Calculated properties

We ran r2SCAN on O_i defect in amorphous In-Ga-Zn oxide, cation ratio In:Ga:Zn = 1:3:2 (charge state q = -1, O with one Ga neighbor at 1.88 Å and In neighbors at 2.10 and 2.17 Å) (remark: a learned potential made the glass) and found that its Bader charge on that O atom is -1.07 e. We ran r2SCAN on a-In-Zn-O (In:Zn = 1:3) containing an O_i defect (q = -1, d(O–Zn) = 1.96, 1.98 Å, d(O–In) = 2.19 Å) (remark: a learned potential made the glass) and found that its Bader charge on that O atom is -0.94 e. When a-In-Ga-O (In:Ga = 1:5) containing an O_i defect (charge -1, with O bonded to Ga at 1.95 Å, Ga at 1.98 Å) is calculated with r2SCAN (remark: a learned potential made the glass), the Bader charge on that O atom is -0.83 e. We ran r2SCAN on O_i in a-InGaZnO4 (q = -1, d(O–Zn) = 1.95, 2.02 Å, d(O–Ga) = 2.09 Å) (remark: a learned potential made the glass) and found that its Bader charge on that O atom is -0.91 e.